Simulation summary

r2SCAN gives monoclinic Y₂Ga₃ScN₆ [C2] (remark: doubtful: the cell and its end members may not have kept one structure) a ΔH_mix relative to Y₅ScN₆ (C2/m) and Ga₅ScN₆ (C2/m) of 101.5 meV per atom.